DFT results

formula & space group & case & theory & result \\
\hline
Na2S & Pnma & - & r2SCAN meta-GGA & theoretical Kane energy of the transition across the least direct gap 2.42 eV \\
rhombohedral Ba₃W₂O₉ & R3̄c, No. 167 & - & r2SCAN meta-GGA & theoretical Kane energy of the transition across the least direct gap 0.02 eV \\
hexagonal InGaO₃ & - & - & r²SCAN+rVV10 & theoretical Kane energy of the transition across the least direct gap 3.14 eV \\
hexagonal BiTeCl & P6₃mc, No. 186 & - & r²SCAN+rVV10 & theoretical Kane energy of the transition across the least direct gap 0.81 eV; theoretical height of the onset of absorption above the band gap 0.40 eV \\
LuYO2(O2) & Cm & gap: HSE06, wavelength: 589, thickness: 500 & r2SCAN meta-GGA & theoretical Kane energy of the transition across the least direct gap 0.14 eV \\
rhombohedral Sb₃AsTe₆ & R3m, No. 160 & - & r²SCAN+D4 & theoretical Kane energy of the transition across the least direct gap 0.65 eV \\
Ga7AlO12 & P-1 & - & r2SCAN meta-GGA & theoretical Kane energy of the transition across the least direct gap 2.26 eV \\
spinel ZnIn₂O₄ & - & - & r2SCAN meta-GGA & theoretical Kane energy of the transition across the least direct gap 0.00 eV \\
tetragonal Ca₂HgCdS₄ & I4̄2m, No. 121 & - & r²SCAN+rVV10 & theoretical Kane energy of the transition across the least direct gap 5.95 eV \\
tetragonal Ba₃Hf₂O₇ & I4/mmm, No. 139 & gap: HSE06, wavelength: 589, thickness: 500 & r2SCAN meta-GGA & theoretical Kane energy of the transition across the least direct gap 0.23 eV \\
rhombohedral BaCa₂(AsO₄)₂ & R3̄, No. 148 & gap: HSE06, wavelength: 589, thickness: 500 & r2SCAN meta-GGA & theoretical Kane energy of the transition across the least direct gap 4.09 eV \\
garnet-type Sr₃Y₂Ge₃O₁₂ & - & - & r2SCAN meta-GGA & theoretical Kane energy of the transition across the least direct gap 0.25 eV \\
α-SnSe & - & gap: HSE06, wavelength: 589, thickness: 500 & r²SCAN+rVV10 & theoretical Kane energy of the transition across the least direct gap 2.36 eV \\
trigonal Rb₂AgRhCl₆ & P3̄m1, No. 164 & - & r²SCAN+rVV10 & theoretical Kane energy of the transition across the least direct gap 0.00 eV \\
tetragonal LiInTe₂ & I4̄2d, No. 122 & - & r2SCAN meta-GGA & theoretical Kane energy of the transition across the least direct gap 2.88 eV \\
monoclinic ZrVO₄ & P2/c, No. 13 & gap: HSE06, wavelength: 193, thickness: 500 & r2SCAN meta-GGA & theoretical Kane energy of the transition across the least direct gap 0.02 eV \\